DFT results

CsPbCl₃ [Cmcm, No. 63] by PET-OMat-S (machine-learned potential) => highest zone-centre vibration of the computed cell 212.5 cm⁻¹
CsTaF3 [Pm-3m], on the lattice of CsVF3 by SevenNet-l3i5 (machine-learned potential) => highest zone-centre vibration of the computed cell 458.3 cm⁻¹
rhombohedral NiF₃ [R-3c, No. 167] by PET-OMat-S (machine-learned potential) (remark: doubtful: the cell's symmetry or starting geometry may have kept it from a lower structure) => highest zone-centre vibration of the computed cell 509.8 cm⁻¹
CsIO₃ [R3m, No. 160] by DFT (r2SCAN) => highest zone-centre vibration of the computed cell 794.0 cm⁻¹
MoP₂ [P-6m2, No. 187] by PET-OMAD-S (machine-learned potential) => highest zone-centre vibration of the computed cell 535.6 cm⁻¹
Li6SbAs [P-6m2], 1 + 1 superlattice by DFT (r2SCAN) => highest zone-centre vibration of the computed cell 463.0 cm⁻¹
V2O5 [P-1], at 6 GPa by SevenNet-0 (machine-learned potential) => highest zone-centre vibration of the computed cell 886.3 cm⁻¹
LaTaO₄ [C2/c, No. 15] by SevenNet-l3i5 (machine-learned potential) => highest zone-centre vibration of the computed cell 771.2 cm⁻¹
Ca₄ZnCd₃Si₄ [Imm2, No. 44] by PET-MAD-S 1.6 (machine-learned potential) => highest zone-centre vibration of the computed cell 320.7 cm⁻¹
SnGeO₄ [P2₁/c, No. 14] by rigid-ion Morse (force field) => highest zone-centre vibration of the computed cell 858.3 cm⁻¹, energy of mixing from SnO2 and GeO2 in the Pa-3 structure -30.59 meV/atom
Ag₄TiS₄ [I-42m, No. 121] by hybrid DFT (HSE06) => highest zone-centre vibration of the computed cell 388.2 cm⁻¹
LiSH [Ama2, No. 40] by PBE0 => highest zone-centre vibration of the computed cell 2704 cm⁻¹
FrAgO₂ [Cmcm, No. 63] by DFT (r2SCAN) => highest zone-centre vibration of the computed cell 588.7 cm⁻¹
Mn₃Si [P4/mmm, No. 123] by MACE-MPA-0 (machine-learned potential) (remark: doubtful: the cells may differ in a second way, such as a distortion that only some of them made, so their differences needn't come from the stated change) => highest zone-centre vibration of the computed cell 294.1 cm⁻¹
CsK₂TeH [P4/mmm, No. 123] by DFT (r2SCAN) => highest zone-centre vibration of the computed cell 902.0 cm⁻¹
HfTiS₄ [P2/m, No. 10] by HSE06+D3 => highest zone-centre vibration of the computed cell 385.5 cm⁻¹
As₂SeSBr₂ [Pm, No. 6] by rVV10 => highest zone-centre vibration of the computed cell 289.6 cm⁻¹, energy of mixing from AsSeBr and AsSBr in the P21/m structure 2.035 meV/atom
LuScSe₂O₆F₂ [Pm, No. 6] by LC-ωPBE => highest zone-centre vibration of the computed cell 949.6 cm⁻¹
MgNiO₂ [Pmmm, No. 47], uniaxial [001] strain of -3% by PET-OMat-S (machine-learned potential) => highest zone-centre vibration of the computed cell 562.5 cm⁻¹, energy relative to the unstrained cell 7.130 meV/atom, uniaxial stress, positive in tension -8.515 GPa
MgInAlS₄ [I-4, No. 82] by DFT (r2SCAN) => highest zone-centre vibration of the computed cell 449.6 cm⁻¹
ZnInGaTeS₃ [P1, No. 1] by hybrid DFT (HSE06) => highest zone-centre vibration of the computed cell 333.3 cm⁻¹, energy of mixing from ZnInGaTe4 and ZnInGaS4 in the I-4 structure 23.04 meV/atom
rock-salt BaTe [Fm-3m] by DFT (r2SCAN) => highest zone-centre vibration of the computed cell 99.97 cm⁻¹
Pt3S4O2 [R3] by DFT (LDA) (remark: doubtful: it relaxed to a cell whose proportions differ from the given one's by over 8%) => highest zone-centre vibration of the computed cell 437.0 cm⁻¹
L12 CrPd₃, uniaxial [001] strain of -1% by PET-OMat-S (machine-learned potential) => highest zone-centre vibration of the computed cell 246.7 cm⁻¹, energy relative to the unstrained cell 0.568 meV/atom, uniaxial stress, positive in tension -1.190 GPa